* Mg4Zn5V6O24 (I-4), temperature: 300: Boltzmann equation in the hybrid HSE06 orientationally averaged κ_ph at T = 300 K from the BTE with HSE06 force constants 1.17 W/(m K), κ_L along the lowest-κ direction at 300 K (HSE06, BTE) 0.86 W/(m K), anisotropy factor κ_lat(max)/κ_lat(min) at T = 300 K from the BTE with the HSE06 hybrid functional 1.55, HSE06 average phonon linewidth-to-frequency ratio at 300 K 6.9 %, relative coherence contribution to the lattice thermal conductivity at 300 K (HSE06) 73 %